Simulation summary

| Formula | Symmetry | Case | Functional | Calculated band gap [eV] |
|---|---|---|---|---|
| hexagonal Cu3Ta | P-6m2 | - | hybrid DFT (HSE06) | 0.00 |
| monoclinic ordered PbS0.75Te0.25 | C2/m | - | hybrid DFT (HSE06) | 0.97 |
| monoclinic Ni2Zr3HfGe2Si2 | Cm | -1.5% isotropic strain within the (010) plane | DFT (r2SCAN) | 0.00 |
| cubic AlRhIrMg | F-43m | - | hybrid DFT (HSE06) | 0.00 |
| rhombohedral Ta2BaAs2O11 | R-3m | [1-100], [11-20] shear strain component = +3% | hybrid DFT (HSE06) | 4.28 |
| Ba2CdSeO6 | Fm-3m | - | DFT (LDA) | 0.00 |
| hexagonal FeCo3 | P6_3/mmc | - | TPSS | 0.00 |
| orthorhombic Sn3Ag3Y3SrBa2 | Imm2 | -1% isotropic strain within the (100) plane | hybrid DFT (HSE06) | 0.00 |
| triclinic SnZrHf2S8 | P-1 | C2/m site ordering | PBE0 | 2.21 |
| trigonal Zr2Sn3SSe9 | P3m1 | - | B3PW91 | 1.33 |
| tetragonal Au2PtSc | P4/mmm | at the lattice parameters of ScPtPd2 | MN12-SX | 0.00 |
| rhombohedral SrPbPBr | R3m | +1.5% [1-100] uniaxial strain, lateral dimensions fixed | hybrid DFT (HSE06) | 1.93 |
| cubic EuPo | Fm-3m | - | DFT (r2SCAN) | 0.00 |
| monoclinic V6PdPtSi4 | Pm | uniaxially strained by -2% along [010] | HSE12s | 0.00 |
| tetragonal In5P2AsSb2 | I-4m2 | - | DFT (PBEsol) | 0.00 |
| trigonal ScCuSe2 | P3m1 | - | hybrid DFT (HSE06) | 1.66 |